Computed values

With LDA + Kubo-Greenwood on PBEsol geometries, we obtain for a random distribution of Mg on the Ti sublattice of TiSi2 (titanium disilicide) [Fddd] (9% of Ti sites, equivalent to 2.9 per 100 total lattice sites, no thermal vibrations, isotropic average) a residual resistivity ρ_0 of 75.5 μΩ-cm and a ρ_res/c (c = defect concentration) of 26 μΩ cm per % of sites.
Calculations on the reaction MoO(CH2CHCH2)* → Mo(CH2CHCH2)* + O* on Mo(111) with r²SCAN+rVV10//rev-vdW-DF2 (remark: this method puts whole depositions too far uphill) yield a reaction energy E_rxn, non-interacting separate adsorbates of 0.18 eV.
With r²SCAN, we obtain for Nb on Mo's site next to interstitial H in 2H-MoS2 [P63/mmc] (2H polytype, at the measured lattice, charge 0, atom: S with 1 H at 1.36 Å, 2 Mo at 2.38 Å and 1 Nb at 2.42 Å, 1.4 Å from the defect) a ground-state q_Bader(S) of -0.54 e and a Δq_Bader(S) relative to the pristine bulk of 0.08 e.
With B3LYP-D4/C-PCM, we obtain for the second transition state in the aqueous cleavage of the B-O bond of BF2-OSi(OH)3 (a cluster model of borosilicate glass) by two HF (3 further explicit waters, etchant at 1 mol/L, its parts already together, associative path; at this point: 2 H transfers) a B–O(leaving group) distance of 1.504 angstrom and an imaginary frequency (absolute value) of 230 cm⁻¹.
With optB88-vdW on rev-vdW-DF2 geometries, we obtain for an ordered monolayer of the carboxylic acid C9H18O2 (R-COOH → RCOO* + H*, R = octyl, H* on a surface anion) on bare (110)-oriented RuO2 surface (grafting density 2.55 molecules/nm², 1 per simulation cell) (remark: not checked against measurements; r2SCAN+rVV10's magnetism here may be an artefact; noisy by about 0.05 eV) a bare-surface work function Φ_0 of 5.75 eV.
Calculations on a surface Hf atom (bonded to 6 O, and to N of the adsorbate; 1.8 Å below the adsorbate-free surface's top heavy atom; one of 2 alike) beside the adsorbed product of the step O-Hf(NMe2)3* + O → O-Hf(NMe2)2(NMeCH2)* + OH (earlier: Hf(NMe2)4 binds at O-H and loses NMe2 as HNMe2) on monoclinic HfO2(-111) hydroxylated to 2.3 bridged and 2.3 terminal OH groups/nm² (surface concentration Γ = 0.76 nm⁻²) with PBEsol ΔSCF on r²SCAN+rVV10 geometries (remark: its lab check passed, but had no case like this; the product may have lower forms; less sure for a transition metal in a compound) yield a ΔBE(Hf 4f7/2) vs. the substrate peak of -0.11 eV.
Calculations on an O atom (bonded to 1 Ga and 2 Zn; to 1 Ga and 3 Zn without the defect; 2.84 Å from the defect) at an O vacancy holding one H (charge +1; as H on metal; the missing O was bonded to 2 Ga and 1 Zn; nearest metals Zn at 1.7 Å, Ga at 1.8 Å, Ga at 3.1 Å, Ga at 3.3 Å and Ga at 3.3 Å) in non-crystalline Ga-Zn oxide of metal composition Ga:Zn = 2:1 with HSE06 on r²SCAN geometries (remark: such values missed their lab check; a learned potential made the glass) yield an electric quadrupole coupling constant C_Q of the O-17 nucleus of 4.39 MHz.
Calculations on the reaction W(CO)6(g) + chd(g) → W(s) + C6H6(g) + 1/2 CHCCHCHCCH(g) + 3 CO2(g) (chd: 1,3-cyclohexadiene) with ωB97M(2) with measured sublimation enthalpies (remark: the same calculation in ωB97M-V missed its lab check) yield a reaction enthalpy at 298 K of 0.55 eV.
Calculations on the ligand transfer F* + SiHCl(CH3)2 → H* + SiFCl(CH3)2, which hands H to a top Al atom (originally bonded to 4 F and 2 O) on AlOF in the amorphous phase (lateral cell area of 1.39 nm²) with r²SCAN+rVV10 (remark: one site of one small amorphous model; the starting site has a lower form) yield an equilibrium length of the newly formed H-Al bond in the optimized product structure of 1.57 angstrom.
With r²SCAN+rVV10, we obtain for the band of the symmetric C-H stretch of CH2 bonded to C and Zn (one mode per cell) at the reacting site after the step Hf-O-H* + ZnEt2 → Hf-O-ZnEt* + C2H6 (earlier: HfCl4 binds at O-H and loses Cl as HCl, then H2O replaces the grafted group's Cl with OH, releasing HCl (three times)) on α-cristobalite SiO2(101) with 4.9 single silanols per nm² (1.6 nm² cell) (remark: not checked against measurements; the product may have lower forms) an infrared intensity per cell for polarization perpendicular to the surface of 8.4 km/mol.
Calculations on one Au atom adsorbed on the Pt(111) slab with an applied equibiaxial tensile strain of 1.5% with GGA-PBEsol yield a minimum adatom–Pt distance in the ground-state adsorption geometry of 2.64 angstrom, a height above the topmost atom of the clean surface at the most stable adsorption site of 1.99 angstrom, a net atomic charge from Bader analysis at the most stable site of 0.00 e, an adatom local spin magnetic moment, magnitude, by Hirshfeld analysis at the energetically most favorable site of 0.00 μB and a ΔE(hcp − fcc) of 0.148 eV.
Calculations on the gas-phase oxidative addition Ru(C6H6) + CH4 → RuH(C6H6)(CH3) with ωB97M-V//ωB97X-D3(BJ) (ωB97X-V for some structures) (remark: spin-contaminated) yield an Eckart tunnelling correction κ at 100 °C for the highest transition state in the singlet channel of 1.5, an Eckart tunnelling correction κ at 200 °C for the highest transition state in the singlet channel of 1.3, an Eckart tunnelling correction κ at 300 °C for the highest transition state in the singlet channel of 1.2 and an Eckart tunnelling correction κ at 400 °C for the highest transition state in the singlet channel of 1.1.
Calculations on Sc replacing Ga neighboring F replacing N (Sc_Ga–F_N) in alpha-gallium nitride (ground-state structure at each charge state q) with HSE (remark: not checked against measurements) yield a lowest eigenvalue of the elastic dipole tensor in charge state +2, with the Fermi level at the VBM (positive for lattice expansion) of 8.2 eV, a second-largest principal value of the elastic dipole tensor P_ij at q = +2 with the Fermi level at the valence band edge (positive sign for expansion) of 16.6 eV and a largest eigenvalue of the defect force-dipole tensor at charge +2, with the Fermi level at the valence band edge (positive when the defect expands the lattice) of 17.1 eV.
With rev-vdW-DF2, we obtain for the band of the antisymmetric Al-C stretch of CH3 bonded to Al (one mode per cell) at the reacting site after the step Si-H* + AlMe3 → Si-AlMe2* + CH4 on dimerized Si(100) slab (2×1 reconstruction, one terminal H per dimer atom) (lateral cell size 1.2 nm²) (remark: the product may have lower forms) a harm. freq. of 679 cm⁻¹.
With RPBE, we obtain for regular Ga–O bond, near-interface, SiO2 on GaN polar faces (0.0 Å into the GaN from interface 1, the Ga face, (0001), of GaN against SiO2, total charge 0, reaction: among the atoms of Ga-O + HF, a step that breaks Ga-O, Ga-F and O-H and forms Ga-F, Ga-O and O-H) (remark: one path at one site in one model; may include a change elsewhere in the stack; not checked against measurements) an energy of the final state relative to the initial state of -0.76 eV.
With HSE, we obtain for vacant O site near the boundary between non-crystalline HfO2 and non-crystalline Al2O3 (d = 4.1 Å from interface 1 into a-Al2O3, local coordination 3 × Al) (remark: one site in one model; a metastable level; a nearby site is lower; a lower state of another sort isn't counted; not converged with the cell's size; a lower structure may be missing; this method missed its lab check; includes rebonding) a vertical defect level above the valence band edge of amorphous HfO2, charge state +1 to +2 of 2.48 eV, an energy gained by relaxing the defect in charge state +2 from the geometry of charge state +1 of 1.68 eV and a ΔQ (+2/+1) of 22.0 amu^½ Å.
With DD-r²SCAN, we obtain for Cu replacing Zn neighboring Al replacing Zn (Cu_Zn–Al_Zn) in zincite (zinc oxide) (ground-state structure at each charge state q) (remark: not checked against measurements) a relaxation volume of the defect with charge +1, electron chemical potential at the VBM of -2.2 Å³, a defect relaxation volume in charge state +1 at E_F = E_CBM of 0.3 Å³, a dΔE_f/dε for (001) in-plane biaxial strain (positive in tension), q = +1, ε_F = 0 at the VBM of -6 meV/%, a dE_f/dε for uniaxial stress ∥ [100] (ε > 0 in tension, q = +1, E_F = E_VBM, min. over orientations) of -17 meV/% and a max. dE_f/dε over orientations (uniaxial stress ∥ [100], tensile ε > 0, q = +1, E_F = E_VBM) of 6 meV/%.
With GGA-PBEsol, we obtain for tetragonal (P42/nmc) HfO2 with Y on 12.5% of the cation sites and Mo on 6.25% of the cation sites (stress-free, one quasi-random Hf26Y4Mo2O64 cell) (remark: not checked against measurements; the tetragonal cell is distorted, and is tetragonal only on average) a shortest axis of the pseudocubic unit cell of 5.079 angstrom, an intermediate pseudocubic lattice parameter of 5.104 angstrom and a pseudocubic long-axis length of 5.183 angstrom.
With HSE06 on r²SCAN geometries, we obtain for an In atom (neighbours O at 2.13, 2.17, 2.25 and 2.34 Å; nearest metal Ga at 3.32 Å; 3.38 Å from the defect) with the most spin in its sphere at an O vacancy holding one H (charge 0; as H on metal; the missing O was bonded to 1 In and 2 Ga; nearest metals In at 2.1 Å, Ga at 2.1 Å, Ga at 2.2 Å, Ga at 3.1 Å and In at 3.4 Å) in non-crystalline In-Ga oxide of metal composition In:Ga = 1:1 (remark: not checked against measurements; a learned potential made the glass; this method's Ga and In couplings were 30 to 70% too small in two measured radicals; the isotropic part lacks core polarization; this form is never the stable one in HSE06) an isotropic hyperfine parameter a for In-115 of 6245 MHz, a ¹¹⁵In hyperfine coupling tensor principal component (smallest in magnitude) of 6154 MHz, an intermediate-magnitude principal value of the ¹¹⁵In hyperfine tensor of 6161 MHz and a largest-magnitude principal value of the ¹¹⁵In hyperfine tensor of 6421 MHz.
With r²SCAN+rVV10, we obtain for the reaction SiH3* → SiH2* + H* (further dissociation; following SiH3(NiPr2) → SiH3* + NiPr2*; the grafted Si is bonded to one O of the surface) on clean alpha-Al2O3 (0001) (1.37 nm² slab cell) a R(H-Al) in the transition-state geometry, new bond of 1.88 angstrom, a R(Si-O) in the transition-state geometry, new bond of 2.52 angstrom, a transition-state interatomic distance of the Si–H bond broken in the reaction of 1.58 angstrom and a lower bound on the TS imaginary frequency of 142 cm⁻¹.
Calculations on a Ge dangling bond (backed by two Ge and one Si) with P in place of the Ge near the interface of SiO2 on relaxed Si0.25Ge0.75(001) (0.5 Å from interface 2 on the Si0.25Ge0.75 side) with HSE (remark: one site in one model) yield a net magnetic moment (spin only) in charge state 0 of 0.00 μB, a nearest-neighbor distance of the P atom, to Si, charge state 0 of 2.241 angstrom and a partial charge of the phosphorus atom from intrinsic atomic orbitals, charge state 0 of -0.24 e.
Calculations on an Al atom (bonded to 5 O at 1.74 to 2.06 Å; 3.5 Å from the defect's centre; 2.1 Å into the amorphous Al2O3 from the interface) at an O vacancy with added S (charge +4; 1.3 Å into the amorphous In3GaZn2O8 from the interface) in a stack of amorphous Al2O3 on an amorphous In3GaZn2O8 substrate with HSE06 ΔSCF (remark: atoms' shifts narrowly missed their lab check; one small model of the interface; includes a wider rearrangement of the stack; atoms move off their sites; the passivant doesn't stay bonded at the defect; the frozen core made Al's shifts 12% off in test molecules) yield a core-level shift (CLS) of Al 2p from its mean binding energy inside the pristine (defect-free) amorphous Al2O3 of 1.80 eV.
With LAK on r²SCAN geometries, we obtain for an In atom (neighbours O at 2.11, 2.11, 2.12, 2.24 and 2.39 Å; nearest metal Ga at 2.87 Å; 4.89 Å from the defect) at an O vacancy holding one H (charge 0; as H on metal; the missing O was bonded to 1 In, 1 Ga and 1 Zn; nearest metals In at 1.5 Å, Ga at 1.8 Å, Zn at 2.2 Å, Zn at 3.4 Å and Zn at 3.5 Å) in InGaZnO4 (amorphous, low density, 5.24 g/cm³) (remark: a learned potential made the glass; this form is never the stable one in HSE06) a l = 0 component of the spin population in the atom's PAW augmentation sphere of 0.006 electrons, a p spin population ρ_p inside the atom's PAW sphere of 0.003 electrons and a d-orbital spin population in the atom's PAW sphere of 0.000 electrons.
Calculations on Al3Sc (scandium trialuminide) [Pm-3m] (L12 structure, hydrostatic tension of 2 GPa held constant, [100] uniaxial tension, other stresses relaxed, stress and strain zeroed at the hydrostatic state) with r²SCAN (remark: past the first instability in r2SCAN) yield a lateral strain ε_lat parallel to [010] at 12.5% axial extension of -1.6 %, a lateral strain ε_lat parallel to [010] at 15% axial extension of -1.9 %, a lateral strain ε_lat parallel to [010] at 17.5% axial extension of -2.2 %, a lateral strain ε_lat parallel to [010] at 20% axial extension of -2.4 %, a lateral strain ε_lat parallel to [010] at 22.5% axial extension of -2.5 % and a lateral strain ε_lat parallel to [010] at 25% axial extension of -2.7 %.
With B3LYP-D4/C-PCM, we obtain for the first transition state in the aqueous cleavage of the Si-O bond of SiF3-OH by H3PO4 with H3O⁺ (3 further explicit waters, etchant at 1 mol/L, its parts already together, associative path; at this point: Si-O forms) a Si–O(leaving group) distance of 1.617 angstrom, an imaginary frequency (absolute value) of 143 cm⁻¹, a forming Si–O bond distance of 2.206 angstrom and an angle between the forming bond and the leaving-group bond of 84 degrees.
With r²SCAN, we obtain for Au on W's site in amorphous Ru46W28N26 (mean over sites) (remark: not checked against measurements; a learned potential made the glass; only 2 sites gave a value) a substitution energy relative to bulk Au and bulk W of 2.05 eV.
Calculations on AlH3(N(CH3)3) adsorbed on Al/Co-terminated CoAl(110) precovered with 6.6 Cl per nm² (simulation cell of 0.91 nm² in the surface plane) with r²SCAN+rVV10//rev-vdW-DF2 (remark: the same calculation in rev-vdW-DF2 missed its lab check on clean surfaces; the layer rearranges into a higher form than its reference, and a lower one may exist; the slab's lower magnetic state isn't used) yield an adsorption energy E_ads (negative = bound) of -3.08 eV.
With r²SCAN+rVV10, we obtain for the reaction Si-O + HBr → Si-Br + H-O of one molecule with one Si-O bond in glassy SiO_x at x = 1.75 (Si40O70 structural model) (for a single 1.65 Å bond selected for its low transition-state energy, attacked Si coordinated by 3 O and 1 Si, leaving O by 2 Si, Si–O–Si angle 135°) (remark: not checked against measurements; the glass is a bond-switching model) a reactant complex energy with respect to the isolated molecule and the empty glass of -0.18 eV.
With r²SCAN, we obtain for the N vacancy neighboring Ge replacing Al (V_N–Ge_Al) in 2H-aluminum nitride (spin magnetic moments of 1 and 0 μB in charge states +1 and 0, respectively) (remark: this method missed its lab check) a (0/1+) defect level above the top of the valence band of 2.89 eV and a donor ionization energy (0/1+) of 2.01 eV.
With HSE, we obtain for V_O + F near the Al2O3/GaN(0001) interface (Al2O3/GaN interface #1 (Ga-polar, (0001)), 1.1 Å on the amorphous Al2O3 side) (remark: one site in one model; a metastable level; its depth differs with its charge; this method missed its lab check) a trap energy E_T − E_V for the 0/-1 transition, with respect to the GaN valence band of 3.20 eV.
Calculations on an In atom (bonded to 6 O; 3.87 Å from the defect) at interstitial H (charge -1; as H on metal; nearest metals Zn at 1.6 Å, Zn at 1.8 Å, Zn at 3.0 Å, Zn at 3.6 Å and Ga at 3.7 Å) in In-Ga-Zn oxide (amorphous, 3:1:2 metal atomic ratio) with LAK on r²SCAN geometries (remark: such values missed their lab check, which had only other elements; a learned potential made the glass; usually not the lowest form at this charge; includes a lasting rearrangement of the glass) yield a ¹¹⁵In quadrupolar coupling constant C_Q of 175 MHz.
With HSE, we obtain for S replacing O neighboring N replacing O (S_O–N_O) in beta-gallium oxide [C2/m] (charge 0, spin 1/2, on the O site with 3 Ga at a mean 1.91 Å and the O site with 3 Ga at a mean 1.87 Å, about C1 symmetry, nucleus: Ga with 4 O at 1.83 to 1.86 Å, 3.29 Å from the atom with the most spin) (remark: this charge is never the stable one; the isotropic part lacks core polarization) a smallest-magnitude principal value of the ⁶⁹Ga hyperfine tensor of -7.47 MHz, a ⁶⁹Ga principal hyperfine coupling constant (second largest in magnitude) of -8.55 MHz and a ⁶⁹Ga principal hyperfine coupling constant (largest in magnitude) of -8.76 MHz.